Crystal & Symmetry & System & Method & Enthalpy of formation [eV per atom] \\
\hline
GaAlOs$_{8}$ & P4/n & 2 + 2 superlattice & r²SCAN & 0.1 \\